Simulation summary

- Ni4Pt3Fe (Immm): r2SCAN meta-GGA net magnetic moment μ 0.95 μB/atom
- FrCsPtH2 (I4mm): r2SCAN meta-GGA E − E(P4/mmm ordering) -0.168 meV per atom
- Al3Y2Si2 (C2/m): HSE06 hybrid DFT calculated band gap Eg 0.00 eV
- carbon dioxide (CO2) (P4_2/mnm): r²SCAN+D4 heat of formation -1.40 eV per atom